Li2Mn3O4 (space group P-4) was studied in DFT-r2SCAN, where its max. atomic moment equals 4.05 Bohr magnetons, its saturation magnetisation μ_0M_s equals 0.00 T and its energy change from FM to the most stable non-FM ordering equals -216 meV per magnetic atom.

Na2CaCuF7 (space group Imma, No. 74) was studied in DFT-r2SCAN, where its max. atomic moment equals 1.17 Bohr magnetons, its saturation magnetisation μ_0M_s equals 0.00 T and its energy change from FM to the most stable non-FM ordering equals -185 meV per magnetic atom.